DFT results

Calculations on CuIrBa2O6 (space group I4/m) with HSE06 (remark: doubtful) yield a highest spin magnetic moment among all atomic sites of 1.539 Bohr magnetons.
With HSE06, we obtain for neutral antisite Pb on the In sublattice in a sheet of PbIn2F4 (calculated in a cell of 28 atoms) (remark: doubtful) a calculated largest spacing between adjacent energy levels near the Fermi level of 2.123 eV and a net spin magnetisation per cell of 1 Bohr magnetons.
Calculations on a (100) slab of Zn5NiTi2 (space group I4/mmm) (9.6 Å thick film) with PBEsol yield a density of electronic states g(E) within roughly 0.2 eV on either side of the Fermi level of 0.627 states/eV per atom, a degree of spin polarisation around E_F of -4.45 % and a highest spin magnetic moment among all atomic sites of 0.912 Bohr magnetons.
With r²SCAN, we obtain for a (100) slab of RuSrSi2 (space group P21/m) (9.0 Å thick film) an E_surf of 1.1 J/m².
With HSE06, we obtain for Ti substituting for Hf in HfRuPdGa (space group I-4m2) (1 in 8) a density of electronic states g(E) within roughly 0.4 eV on either side of the Fermi level of 0.226 states/eV per atom.
Calculations on a (110) slab of V2SrO6 (space group C2/m) (10.0 Å thick film) with SCAN+rVV10 (remark: doubtful: the cells may differ in a second way, such as a distortion that only some of them made, so their differences needn't come from the stated change) yield an electron affinity χ of 3.8 eV.
Calculations on a (111) slab of Rh3Cr (space group Pm-3m) (6.5 Å thick film) with r²SCAN yield a mean nearest-neighbor separation of 2.627 Å, a film thickness (nucleus to nucleus) of 4.311 Å and a shortest interatomic distance of 2.615 Å.
With HSE06, we obtain for an isolated sheet of ordered InTe0.625Se0.125S0.25 a mixing enthalpy ΔH_mix with respect to In4Se3S and In4Te3S in the same 2D structure of 0.006 meV atom⁻¹.
Calculations on a (110) slab of Ni4Ti (space group I4/m) (11.9 Å thick film) with MS1 (remark: doubtful: it includes the strain energy of another functional's geometry) yield an E_surf of 2.7 J/m².
Calculations on neutral antisite Ru on the Ga sublattice in GaRu2V (space group Fm-3m) (relative to the pure elements, supercell of 32 atoms) with PET-MAD-S 1.6 (machine-learned potential) yield a formation energy E_f of 2.6 eV.
With LDA, we obtain for Nb3Si2 (space group P4/mbm) (remark: doubtful: the average over energy may be far from the value at the Fermi level itself, and can even change the other way) a density of electronic states g(E) within roughly 0.4 eV on either side of the Fermi level of 0.602 states/eV per atom.
Calculations on a (110) slab of CoRuMnV (space group F-43m) (4.1 Å thick film) with LDA (remark: doubtful) yield a total magnetic moment per atom of 0.9 μB/atom.
With LDA, we obtain for ordered CaSi0.5Ge0.5O3 (space group Fm-3m) an E_f of -3.0 eV atom⁻¹.
With PBEsol, we obtain for a (100) slab of ordered Ga0.6Al0.4As (space group I-4m2) (4.0 Å thick film) an IP of 5.4 eV.
Calculations on neutral antisite vanadium on the Ni sublattice in AuNiV2 (space group P4/mmm) (calculated in a cell of 32 atoms) with r²SCAN yield a mean radial displacement of the defect's first coordination shell (positive outward) of 0.039 Å and a greatest distance moved by any host atom of 0.040 Å.
With r²SCAN, we obtain for Hf on the Mo site (next to 4 Mo and 12 Ru) in Ru7Mo3Ti3 (space group R3m) (on 1 of 12 sublattice sites) a density of electronic states g(E) within roughly 0.4 eV on either side of the Fermi level of 1.117 states/eV per atom.
Calculations on a (100) slab of ordered Mg0.75Zn0.25O (space group Imm2) (7.0 Å thick film) with mBEEF (remark: doubtful: it includes the strain energy of another functional's geometry) yield an E_surf of 1.2 J/m².
With rev-vdW-DF2, we obtain for a (010) slab of GaInNAs (space group Cm) (9.2 Å thick film) (remark: doubtful: it includes the strain energy of another functional's geometry) an E_surf of 0.3 J/m².
With rVV10, we obtain for a (0001) slab of Fe3Si (space group P63/mmc) (8.1 Å thick film) an E_surf of 2.1 J/m².
With r2SCAN+D3(BJ)-ATM, we obtain for a (10-10) slab of Cu2RhMg3 (space group P-3m1) (15.2 Å thick film) an E_surf of 1.5 J/m².
With r2SCAN+rVV10, we obtain for Ge on the Ga site in ordered In0.75Ga0.25As0.75Sb0.25 (space group R3m) (on 1 of 4 sublattice sites) (remark: doubtful) a substitution energy E_sub of 1.2 eV.
With PBEsol, we obtain for a neutral vacant Pb site (site 2 of 2) in TiZr2Pb3O9 (space group Amm2) (relative to the pure elements, supercell of 30 atoms) a formation energy E_f of 4.5 eV.
With r²SCAN, we obtain for a neutral As vacancy in Rh2Ni2AsP (space group P4mm) (24-atom cell, from the pure elements) (remark: doubtful: it includes the strain energy of another functional's geometry) a formation energy E_f of 3.2 eV.
With r²SCAN, we obtain for Zr on the Hf site (site 1 of 2) in Hf3CaN4 (space group P63/mmc) (x_Zr = 5.56%) a density of electronic states g(E) within roughly 0.4 eV on either side of the Fermi level of 0.226 states/eV per atom.